Simulation summary

- La2Ag4Zn5 (Fmmm): DFT-r2SCAN volume per atom 20.3 Å^3/atom